AuBa<sub>2</sub>P (space group R3m); GGA-PBEsol (remark: without LO-TO splitting); maximum zone-center phonon frequency (no LO-TO splitting) 203 cm⁻¹
CuAuK<sub>2</sub>Se<sub>2</sub> (space group C2/m); r²SCAN (remark: without LO-TO splitting); maximum zone-center phonon frequency (no LO-TO splitting) 312 cm⁻¹
CdHg3SSeTe2 (space group Cm); r²SCAN (remark: without LO-TO splitting); maximum zone-center phonon frequency (no LO-TO splitting) 246 cm⁻¹
RbK3Na4S4 (space group I4mm); GGA-PBEsol (remark: without LO-TO splitting); maximum zone-center phonon frequency (no LO-TO splitting) 240 cm⁻¹
Li<sub>2</sub>SiSSe<sub>2</sub> (space group Imm2); LC-ωPBE (remark: without LO-TO splitting); maximum zone-center phonon frequency (no LO-TO splitting) 524 cm⁻¹
CNH<sub>6</sub>F (space group R3m), +1.5% (0001) biaxial strain; PET-OMAD-S+D3(BJ) (machine-learned potential) (remark: without LO-TO splitting); maximum zone-center phonon frequency (no LO-TO splitting) 3036 cm⁻¹
TaZrCo<sub>4</sub>Si<sub>4</sub> (space group Cmmm), -1.6% (001) biaxial strain; GGA-PBEsol (remark: without LO-TO splitting); maximum zone-center phonon frequency (no LO-TO splitting) 580 cm⁻¹
GaPt<sub>2</sub>TiCa (space group I-4m2); HISS (remark: without LO-TO splitting); maximum zone-center phonon frequency (no LO-TO splitting) 259 cm⁻¹
Zn2SeTe (space group P3m1); Stillinger-Weber (force field) (remark: without LO-TO splitting); maximum zone-center phonon frequency (no LO-TO splitting) 321 cm⁻¹
ZrLiNaF<sub>6</sub> (space group P312); GGA-PBEsol (remark: without LO-TO splitting); maximum zone-center phonon frequency (no LO-TO splitting) 569 cm⁻¹
Al<sub>2</sub>Ga<sub>3</sub>PAs<sub>4</sub> (space group R3m), uniaxially strained by -2.4% along [11-20]; HSE (remark: without LO-TO splitting); maximum zone-center phonon frequency (no LO-TO splitting) 393 cm⁻¹
Ni<sub>2</sub>LiP<sub>2</sub> (space group I4/mmm), +1.5% (001) biaxial strain; r²SCAN (remark: without LO-TO splitting); maximum zone-center phonon frequency (no LO-TO splitting) 486 cm⁻¹